{"formula": "Ag3PdAl3", "sg": "I4mm, tetragonal", "xc": "r2SCAN+D3(BJ)", "remark": "doubtful: the cell and its end members may not have kept one structure", "energy of mixing from Ag4Al3 and Pd4Al3 in the Immm structure [meV/atom]": -33.97}